Computed values

Mn3VO8 in Cmc21 | r2SCAN+U | Mn RMS displacement per axis at 0 K 0.035 angstrom | V RMS displacement per axis at 0 K 0.038 angstrom | O RMS displacement per axis at 0 K 0.051 angstrom